Formula, Space group, System, Theory, Valence band maximum below the vacuum level [eV]
Cs1 I5 Rb4, R3̄m, "(112̄0)-oriented surface, slab thickness = 5.2 Å", SG4, 5.3
Ga3 N1 P2, I4̄m2, "(100)-oriented surface, slab thickness = 3.6 Å", SCAN, 5.3
ZnCN2, R-3m, "(11-20) surface, 9.7 Å film", PBEsol, 5.5
Ge1 O4 Ti1, I4̄m2, "(100)-oriented surface, slab thickness = 7.4 Å", r²SCAN, 7.6